Calculated properties

| compound | symmetry | functional | remark | d(log moment)/d(log volume) | B [GPa] |
|---|---|---|---|---|---|
| MnNiAu | Cmcm | r²SCAN | - | 0.40 | 146 |
| Sc₃Hf | Pmm2 | r²SCAN | - | 0.47 | 67.1 |
| Sr₂FeZrO₆ | Fm-3m | r2SCAN+U | - | 0.39 | 161 |
| BaSc₂Bi₂ | I4/mmm | r2SCAN+rVV10 | - | 0.23 | 39.9 |
| Ti₃Au₂Ga | P4/mmm | r²SCAN | - | 1.16 | 139 |
| Sr8GaRh3O16 | I-42m | r²SCAN | - | 0.10 | 130 |
| La₄PN₂ | Cmcm | r²SCAN | - | 7.77 | 78.7 |
| Ti₃Co₂Sn₃ | P-62m | r²SCAN | - | 2.04 | 118 |
| Ba₂CoTaO₆ | Immm | r2SCAN+U | - | 0.00 | 162 |
| Fe₃Ga₂ | R-3m | r²SCAN | - | 0.63 | 145 |
| Sc2TiZn3 | P4/mmm | r²SCAN | - | 1.17 | 90.5 |
| VFeRh₂ | P4/mmm | r²SCAN | - | 1.38 | 213 |
| PrTbYb₂S₆ | P2₁/m | r2SCAN+rVV10 | 4f moments left out | -0.23 | 76.5 |
| Ba₃SrZn | P2₁/m | r²SCAN | - | 0.30 | 11.0 |
| Gd₈Sn₃O₈ | C2/m | r²SCAN | - | 0.02 | 90.7 |
| CuFeP2O7 | P1 | r2SCAN+U | - | 0.04 | 98.7 |
| Ti₄MnFe | P4/mmm | r²SCAN | - | 2.99 | 128 |
| MnPt₆Zn | P4/mmm | r²SCAN | - | 0.41 | 231 |
| FeAgGa | P4/nmm | r²SCAN | - | 0.52 | 118 |
| V5MoAl2 | P-4m2 | r²SCAN | - | 2.05 | 177 |
| La₅Ge₂Si | I4/mcm | r²SCAN | - | 1.49 | 50.8 |
| VRhSi | Pnma | r²SCAN | - | 1.69 | 187 |
| AgPdPt2O6 | Cmmm | r²SCAN | - | -0.53 | 206 |
| VCrRuAl | F-43m | r²SCAN | - | 1.55 | 184 |